ordered Mg₀.₅Hg₀.₂₅Zn₀.₂₅Se (Pmm2) | GGA-PBEsol (remark: doubtful) | mean electronic dielectric constant ε∞ 7.051 | long-wavelength index of refraction (isotropic average) 2.655
O8 P2 Sn1 Sr1 (C2/m) | BLYP+U | mean electronic dielectric constant ε∞ 2.855 | long-wavelength index of refraction (isotropic average) 1.690